monoclinic Cd7S2Se3Te2 (Cm), tellurium-site chlorine (ClTe) (site 1 of 2), 1 in 6 / BLYP (remark: doubtful: it includes the strain energy of another functional's geometry) / energy of substitution -0.7 eV
monoclinic BaPbZr2O6 (Cm) / DFT-PBEsol / calculated widest gap in the density of states around EF 3.432 eV / calculated energy gap between occupied and unoccupied states 3.432 eV